Calculations on a Sn substitutional adjacent to a B substitutional in diamond (C) (charge 0, spin 1/2, about C3v symmetry, nucleus: C with 4 C at 1.51 to 1.56 Å, 4.37 Å from the atom with the most spin, mean of 3 alike) with PBEsol on HSE06 geometries yield an isotropic ¹³C hyperfine coupling a of 3.45 MHz, an axial ¹³C hyperfine coupling b (A∥ = a + 2b) of 1.73 MHz and a net spin on the atom (in its Voronoi cell) of 0.013 electrons.
With HSE, we obtain for a W dopant on a Si site in 3C-SiC (F4̄3m) (3C polytype, charge 0, spin 1, about Td symmetry, nucleus: C with 4 Si at 1.88 to 1.89 Å, 4.78 Å from the atom with the most spin, mean of 12 alike) an isotropic ¹³C hyperfine coupling a of 2.61 MHz, an axial ¹³C hyperfine coupling b (A∥ = a + 2b) of 0.27 MHz, a net spin on the atom (in its Voronoi cell) of 0.004 electrons, a net s spin on the atom (in its PAW sphere) of 0.001 electrons and a net p spin on the atom (in its PAW sphere) of 0.001 electrons.